Simulation summary

clean (0001) surface of ruthenium, surface Ru atom (bonded to 9 Ru, and to C and Si of the adsorbate; 0.1 Å above the adsorbate-free surface's top heavy atom) beside the adsorbed product of the step SiMe3* → SiMe2* + Me* (earlier: SiMe3(NMe2) dissociates at its bond to NMe2), coverage 0.99 × 10¹⁴ cm⁻² / r2SCAN ΔSCF on r2SCAN+rVV10 geometries (remark: its lab check passed, but had no case like this; the product may have lower forms) / core-level Ru 3d5/2 binding energy (from the Fermi level, calibrated to one measured line): 279.74 eV / core-level Ru 3d5/2 binding-energy shift (relative to the substrate's own line): -0.26 eV / initial-state part of the Ru 3d5/2 shift (relative to the substrate's own line): -0.21 eV / final-state (screening) part of the Ru 3d5/2 shift (relative to the substrate's own line): -0.05 eV